film of Zr5Ge3(10-10) (P63/mcm) on AlGaAs2(112) (P-4m2) [zincblende (110)]
functional: r2SCAN+rVV10
shortest distance across: 2.62 Å
interface dipole: -0.97 eV

film of NbRu(101) (P4/mmm) on RbLaSe2(10-14) (R-3m)
functional: r2SCAN+rVV10
shortest distance across: 2.72 Å
interface dipole: 1.44 eV

Pd(111) deposited on SnO2(101) (rutile type)
functional: r2SCAN+rVV10
spacing: 1.85 Å

CoRu deposited on amorphous HfO2
functional: r2SCAN
remark: a learned potential made the glass
work function of the parted electrode: 4.473 eV
unrelaxed work of separation: 1.965 J/m²